Simulation summary

Crystal, Method, Remark, Result
"single iron adatom at the B-type step edge, with its triangular microfacet, on rhodium (111)", transition-state theory on RPBE with PBEsol's prefactor, the same calculation in r2SCAN+rVV10 missed its lab check on barriers, Γ_hop per path for step descent at 25 °C 170 s⁻¹; Γ_hop per path for step descent at 100 °C 19000 s⁻¹; Γ_hop per path for step descent at 250 °C 4.1e+06 s⁻¹; Γ_hop per path for step descent at 400 °C 8.1e+07 s⁻¹
"Cu/V(110), single adatom at a close-packed step", transition-state theory on r2SCAN+rVV10 with PBEsol's prefactor, this method missed its lab check on barriers; the program warned about an electronic state, Γ_hop per path for step descent at 25 °C 1.1e-05 s⁻¹; Γ_hop per path for step descent at 100 °C 0.034 s⁻¹; Γ_hop per path for step descent at 250 °C 310 s⁻¹; Γ_hop per path for step descent at 400 °C 48000 s⁻¹
a single Nb adatom at a close-packed step of Ag(100), transition-state theory on PBEsol with r2SCAN+rVV10's prefactor, "the same calculation in r2SCAN+rVV10 missed its lab check on barriers; the adatom is metastable, as it's lower once it enters or rearranges the surface", Γ_hop per path for step descent at 25 °C 2.6e-08 s⁻¹; Γ_hop per path for step descent at 100 °C 0.00029 s⁻¹; Γ_hop per path for step descent at 250 °C 12 s⁻¹; Γ_hop per path for step descent at 400 °C 4200 s⁻¹
isolated Sb adatom at the A-type step (square microfacet) of Ru(0001), transition-state theory on r2SCAN+rVV10 with PBEsol's prefactor, this method missed its lab check on barriers; the slab's magnetism may be an artefact, Γ_hop per path for step descent at 25 °C 29000 s⁻¹; Γ_hop per path for step descent at 100 °C 1e+06 s⁻¹; Γ_hop per path for step descent at 250 °C 5.9e+07 s⁻¹; Γ_hop per path for step descent at 400 °C 5.6e+08 s⁻¹
single Sb adatom at a close-packed step of fcc Co(100), transition-state theory on r2SCAN+rVV10 with RPBE's prefactor, this method missed its lab check on barriers, Γ_hop per path for step descent at 25 °C 0.014 s⁻¹; Γ_hop per path for step descent at 100 °C 10 s⁻¹; Γ_hop per path for step descent at 250 °C 18000 s⁻¹; Γ_hop per path for step descent at 400 °C 1.1e+06 s⁻¹
isolated Sn adatom at the A-type step (square microfacet) of Zn(0001), transition-state theory on RPBE with r2SCAN+rVV10's prefactor, "the same calculation in r2SCAN+rVV10 missed its lab check on barriers; only a scale, as the barrier is under 3 kT", Γ_hop per path for step descent at 100 °C 1.4e+11 s⁻¹; Γ_hop per path for step descent at 250 °C 3e+11 s⁻¹; Γ_hop per path for step descent at 400 °C 4.6e+11 s⁻¹
isolated Mn adatom at the A-type step (square microfacet) of Pt(111), transition-state theory on RPBE with PBEsol's prefactor, the same calculation in r2SCAN+rVV10 missed its lab check on barriers, Γ_hop per path for step descent at 25 °C 4.9e+06 s⁻¹; Γ_hop per path for step descent at 100 °C 6.9e+07 s⁻¹; Γ_hop per path for step descent at 250 °C 1.4e+09 s⁻¹; Γ_hop per path for step descent at 400 °C 7.5e+09 s⁻¹
"In/Mo(110), single adatom at a close-packed step", transition-state theory on PBEsol with r2SCAN+rVV10's prefactor, the same calculation in r2SCAN+rVV10 missed its lab check on barriers, Γ_hop per path for step descent at 25 °C 140 s⁻¹; Γ_hop per path for step descent at 100 °C 16000 s⁻¹; Γ_hop per path for step descent at 250 °C 3.5e+06 s⁻¹; Γ_hop per path for step descent at 400 °C 7.1e+07 s⁻¹